| Compound | Space group | System | Functional | Result |
|---|---|---|---|---|
| RuSbAs | P2_1/c | 99Ru Mössbauer parameters | r2SCAN meta-GGA | isomer shift against Ru metal (Ru) -0.50 mm/s; quadrupole coupling (Ru) 1.10 mm/s; field gradient Vzz (Ru) 14.2 ×10²¹ V/m²; field gradient's asymmetry (Ru) 0.82 |
| RuZnSn | I4/mmm | 99Ru Mössbauer parameters | r2SCAN meta-GGA | isomer shift against Ru metal (Ru) -0.59 mm/s; quadrupole coupling (Ru) -0.42 mm/s; field gradient Vzz (Ru) -5.39 ×10²¹ V/m²; field gradient's asymmetry (Ru) 0.00 |
| Nd3Ru2Ge2 | Pbcm | 99Ru Mössbauer parameters | r2SCAN meta-GGA | isomer shift against Ru metal (Ru) -0.22 mm/s; quadrupole coupling (Ru) 1.20 mm/s; field gradient Vzz (Ru) 15.5 ×10²¹ V/m²; field gradient's asymmetry (Ru) 0.45 |
| Y3Ru2Sn7 | Cmmm | 99Ru Mössbauer parameters | r2SCAN meta-GGA | isomer shift against Ru metal (Ru) -0.50 mm/s; quadrupole coupling (Ru) -0.17 mm/s; field gradient Vzz (Ru) -2.15 ×10²¹ V/m²; field gradient's asymmetry (Ru) 0.03 |
| Mn6RuRh | P4/mmm | 99Ru Mössbauer spectrum | r2SCAN meta-GGA | isomer shift against Ru metal (Ru) -0.17 mm/s; quadrupole coupling (Ru) 0.28 mm/s; field gradient Vzz (Ru) 3.62 ×10²¹ V/m²; field gradient's asymmetry (Ru) 0.00 |
| C19H20Ru | P-1 | 99Ru Mössbauer parameters | r²SCAN+rVV10 | isomer shift against Ru metal (Ru) -0.54 mm/s; quadrupole coupling (Ru) -0.63 mm/s; field gradient Vzz (Ru) -8.20 ×10²¹ V/m²; field gradient's asymmetry (Ru) 0.36 |
| LiSr2RuO6 | P2_1/c | 99Ru Mössbauer parameters | r2SCAN meta-GGA | isomer shift against Ru metal (Ru) 0.60 mm/s; quadrupole coupling (Ru) -0.03 mm/s |
| K2RuW3O12 | R-3m | 99Ru Mössbauer parameters | r2SCAN meta-GGA | isomer shift against Ru metal (Ru) -0.19 mm/s; quadrupole coupling (Ru) 1.47 mm/s; field gradient Vzz (Ru) 18.9 ×10²¹ V/m²; field gradient's asymmetry (Ru) 0.10 |
| Y4RuAl | C2/c | 99Ru Mössbauer spectrum | r2SCAN meta-GGA | isomer shift against Ru metal (Ru) 0.19 mm/s; quadrupole coupling (Ru) 0.87 mm/s; field gradient Vzz (Ru) 11.2 ×10²¹ V/m²; field gradient's asymmetry (Ru) 0.98 |
| PdRuBr6 | C2/m | 99Ru Mössbauer parameters | r²SCAN+rVV10 | isomer shift against Ru metal (Ru) -0.50 mm/s; quadrupole coupling (Ru) 0.58 mm/s; field gradient Vzz (Ru) 7.43 ×10²¹ V/m²; field gradient's asymmetry (Ru) 0.30 |
| Mo2Ru6B | Fm-3m | 99Ru Mössbauer parameters | r2SCAN meta-GGA | isomer shift against Ru metal (Ru) -0.01 mm/s; quadrupole coupling (Ru) -0.43 mm/s; field gradient Vzz (Ru) -5.50 ×10²¹ V/m²; field gradient's asymmetry (Ru) 0.00 |
| BaRuSnP | P4/nmm | 99Ru Mössbauer parameters | r²SCAN+rVV10 | isomer shift against Ru metal (Ru) -0.39 mm/s; quadrupole coupling (Ru) 0.31 mm/s; field gradient Vzz (Ru) 3.97 ×10²¹ V/m²; field gradient's asymmetry (Ru) 0.00 |